First-principles data

| formula | space group | system | theory | remark | result |
|---|---|---|---|---|---|
| Pt2MnSe6 | C2/m, no. 12 | spins antiparallel between neighbouring (001) planes | r2SCAN+rVV10 | - | net magnetic moment 0.00 μB per atom |
| Cu3CrLa2P4 | P-4m2, no. 115 | in the unit cell of La2CrIr3P4 | r2SCAN | - | spin polarisation near the Fermi level -8.70 %; largest spin moment on one atom 3.820 μB |
| Bi2TaYO8 | Immm, no. 71 | - | PBEsol | - | formation energy -2.11 eV per atom |
| TaScBa2O6 | P4/mmm, no. 123 | - | LDA | - | volume 13.4 Å³ per atom |
| MnV2S4Se2 | P3m1, no. 156 | - | rev-vdW-DF2 | - | net magnetic moment 0.25 μB per atom |
| Bi2SbGaS6 | R3m | - | rVV10 | - | volume 24.5 Å³ per atom |
| ZnCe3N | P4/mmm, no. 123 | in the unit cell of La3ZnN | HSE06 | - | largest spin moment on one atom 0.983 μB |
| PbCa2CuSi2O8 | P-3m1 | on the lattice of BaCa2CuSi2O8 | r2SCAN | - | density of states within about 0.4 eV of the Fermi level 0.183 states/eV per atom; spin polarisation near the Fermi level -100 %; largest spin moment on one atom 0.732 μB |
| Mn3Se4 | Fd-3m, no. 227 | - | SevenNet-0 (machine-learned potential) | not the ground state | bulk modulus 50 GPa |
| RhPt5Cu4 | P4/mmm | - | r2SCAN | - | volume 13.7 Å³ per atom |
| Rb3SbF6 | R3 | - | PBEsol+D3(BJ) | - | mean electron effective mass 1.94 electron masses |
| W6Mo | C2/m, no. 12 | under 3 GPa | GFN1-xTB (tight binding) | - | volume 17.1 Å³ per atom |